First-principles data

Formula & Space group & Functional & Shear modulus [GPa] & Young's modulus [GPa] \\
\hline
Li2PbZn3O6 & P31m & r2SCAN+rVV10 & 32 & 88 \\
Sr$_4$Zn$_2$Ge & Pnma & r2SCAN & 16 & 40 \\
Ce$_3$SbN & P6$_3$/mmc & r2SCAN & 35 & 86 \\
LiSr3AlSb2Se2 & P21/c & r2SCAN+rVV10 & 29 & 71 \\
SrZr$_2$Ga$_2$O & Pmmn & r2SCAN & 70 & 172 \\
Ni$_3$Ta$_7$O$_{20}$ & Cmmm & r2SCAN & 95 & 248 \\
Mn$_2$FeGa$_2$Al & Cmmm & r2SCAN & 71 & 176 \\
Rb3LaIrO6 & R-3c & PBEsol & 25 & 63 \\
Ta$_2$Fe$_3$AlSb & R3m & r2SCAN & 124 & 310 \\
Ni2As2O7 & P-3 & r2SCAN+rVV10 & 62 & 158 \\
Y$_2$NH$_3$ & Pn$\bar{3}$m & r2SCAN & 68 & 167 \\
Ba$_4$Ti$_8$As$_8$O$_3$ & P4/mmm & r2SCAN & 44 & 110 \\
LaAgPb2 & P4/mmm & r2SCAN & 25 & 66 \\
ordered GaSb$_{0.25}$As$_{0.25}$P$_{0.5}$ & I$\bar{4}$ & r2SCAN+rVV10 & 48 & 120 \\
Sc3Mg12Si & P21/m & r2SCAN & 21 & 54 \\
Th2Ni2Bi & P4/mbm & r2SCAN & 32 & 87 \\